Q: What does r²SCAN with independent particles and HSE06's gap, at 1000 nm give for ordered Sn₀.₇₅Ge₀.₂₅S (R3) (gap: HSE06, wavelength: 1000, thickness: 500)?
A: The n at 1000 nm (for ħω < direct Eg) is 3.38 and the birefringence at 1000 nm (if below the direct band gap) is 0.038.